EuCu(SeO3)2 (space group C2/c); r2SCAN; magnetic moment at the Eu site 6.43 Bohr magnetons; magnetic moment at the Cu site -0.42 Bohr magnetons
RbRhIO6 (space group P312); r2SCAN; magnetic moment at the Rh site 0.49 Bohr magnetons
Nb2Co2Al (space group P4/mbm); r2SCAN; average QTAIM atomic volume of Nb 14.2 Å³; average QTAIM atomic volume of Co 15.8 Å³; average QTAIM atomic volume of Al 12.5 Å³
Sr4SnRuO8 (space group P4/mmm); r2SCAN; size of the spin moment per ruthenium atom with spin-orbit interaction included 1.15 Bohr magnetons; total spin moment (SOC included) 2.04 μB per formula unit